Calculated properties

DFT-PBEsol predicts that In_Si (site 1 of 7) in rhombohedral ordered Ge0.125Si0.875 (#160) (substituted fraction x = 1/28) (remark: doubtful: the moment doesn't fit the electron count, so bands are partly filled on this k-mesh) has a total magnetization of the cell of 0.558 μ_B and a largest local magnetic moment (spin contribution) of 0.068 μ_B. DFT-PBEsol gives Br_Se (site 2 of 3) in a sheet of W3Se5S (substituted fraction x = 1/20) (remark: doubtful) a total magnetization of the cell of 0.416 μ_B and a largest local magnetic moment (spin contribution) of 0.056 μ_B. hybrid DFT (HSE06) predicts that I substituting for S in Mo2SSe2Te (P3m1) (1 in 4) (remark: doubtful) has a total magnetization of the cell of 1 μ_B. DFT-PBEsol gives Sb_Ge (4-fold site) in rhombohedral MgAu2TiGe2 (#160) (12.5% Sb doping) (remark: doubtful) a total magnetization of the cell of 0.339 μ_B and a largest local magnetic moment (spin contribution) of 0.068 μ_B. PBE+D3 gives a neutral In vacancy (site 3 of 4) in In4P3Sb (P3m1) (32-atom cell) (remark: doubtful: the moment doesn't fit the electron count, so bands are partly filled on this k-mesh) a total magnetization of the cell of 1.179 μ_B and a largest local magnetic moment (spin contribution) of 0.245 μ_B. hybrid DFT (HSE06) predicts that V_Sc⁰ in tetragonal ordered Sc0.5In0.5N (#123) (32-atom supercell) (remark: doubtful) has a total magnetization of the cell of 1.004 μ_B. LAK gives a neutral N vacancy (next to 1 Ge and 3 Sn) in GeSn5N8 (F-43m) (28-atom cell) (remark: doubtful) a total magnetization of the cell of 0.481 μ_B and a largest local magnetic moment (spin contribution) of 0.077 μ_B. DFT-PBEsol gives Sb_Ge in tetragonal ordered Ge0.5Si0.5O2 (#82) (substituted fraction x = 1/5) a total magnetization of the cell of 1 μ_B and a largest local magnetic moment (spin contribution) of 0.230 μ_B. r2SCAN+rVV10 predicts that V_Si⁰ (site 2 of 2) in orthorhombic ZrSnHf2Si4O16 (#71) (24-atom supercell) has a total magnetization of the cell of 4 μ_B and a largest local magnetic moment (spin contribution) of 1.002 μ_B. DFT (r2SCAN) gives Pb substituting for Cr in CuCrS2 (R3m) (1 in 7) a total magnetization of the cell of 17 μ_B and a largest local magnetic moment (spin contribution) of 3.037 μ_B. DFT (r2SCAN) predicts that Cl_S (site 3 of 5) in monoclinic Mo3S5Se (#8) (20% Cl doping) (remark: doubtful) has a total magnetization of the cell of 0.485 μ_B and a largest local magnetic moment (spin contribution) of 0.458 μ_B. DFT-PBE predicts that Bi_Sn in a sheet of SnSe2 (14.3% Bi doping) (remark: doubtful: the moment doesn't fit the electron count, so bands are partly filled on this k-mesh) has a total magnetization of the cell of 0.778 μ_B and a largest local magnetic moment (spin contribution) of 0.057 μ_B. PBE+U gives F_O (next to 3 Mn) in hexagonal Cd2Mn3O8 (#186) (substituted fraction x = 1/16) a total magnetization of the cell of 19 μ_B and a largest local magnetic moment (spin contribution) of 3.826 μ_B. PBE+D3 gives V_N⁰ (next to 3 Ga and 1 Si) in tetragonal ZnGa6SiN8 (#111) (32-atom supercell) (remark: doubtful) a total magnetization of the cell of 0.359 μ_B and a largest local magnetic moment (spin contribution) of 0.076 μ_B. DFT-PBE gives V_H⁰ (site 1 of 2) in orthorhombic LiAlH4 (#35) (+0.75% biaxial strain in the (110) plane, 48-atom supercell) a total magnetization of the cell of 1 μ_B and a largest local magnetic moment (spin contribution) of 0.118 μ_B. PBEsol+U gives Zn substituting for Fe in calcite-type FeBO3 (R-3c) (1 in 8) a total magnetization of the cell of 3.999 μ_B and a largest local magnetic moment (spin contribution) of 4.268 μ_B.